First-principles data

DFT (PBEsol) predicts that Cu1 Ta2 (P2$_{1}$/m) has a density of states within about 0.2 eV of the Fermi level of 0.938 states/eV per atom. hybrid DFT (HSE06) predicts that Ag3 Cu3 Mo2 (Amm2) has a density of states within about 0.2 eV of the Fermi level of 0.628 states/eV per atom. AM05 predicts that C1 Pb1 Si1 Sn1 (R3m) has a density of states within about 0.2 eV of the Fermi level of 0.295 states/eV per atom and a mean Fermi velocity of 8.615 10⁵ m/s. r²SCAN+rVV10+SOC gives Sr2RhZn (R3m) a density of states within about 0.2 eV of the Fermi level of 0.706 states/eV per atom.